trigonal cesium vanadium bromide Cs3V2Br9 (P-3m1, trigonal) by r2SCAN+U+rVV10 (remark: the magnetic order is undecided) -> net magnetic moment μ 0.00 μ_B/atom
cubic B4AsP3 (P-43m, cubic) by r2SCAN meta-GGA -> net magnetic moment μ 0.00 μ_B/atom